Computed values

compound; symmetry; theory; magnetization M [μB/atom]; measured
ZrNbC2; R-3m; DFT (r2SCAN); 0.0; -
Mn3CSb; R-3m; DFT (r2SCAN); 0.0; -
cubic cesium calcium chloride; -; DFT (r2SCAN); 0.0; -
Cs2CdHfO4; P2/m; DFT (r2SCAN); 0.0; -
BiMnNbO6; P312; DFT (r2SCAN); 0.0; -
YNiBeSi2; I-4m2; DFT (r2SCAN); 0.0; -
LiFe5O8; Imma; r²SCAN+U; 0.4; Li0.5Fe2.5O4 (alloy, spinel): saturation moment per atom = 0.371 μB (0 K)
Li3Mn2(PO4)3; Cc; r²SCAN+U; 0.4; -
Gd2FeC2Br; Amm2; r²SCAN+rVV10; 0.0; -
Pa2As3; P4/nmm; DFT (r2SCAN); 0.0; -
RbSnI3 (rubidium tin iodide); Cmcm; DFT (r2SCAN); 0.0; -
Gd2O; R-3m; DFT (r2SCAN); 0.0; -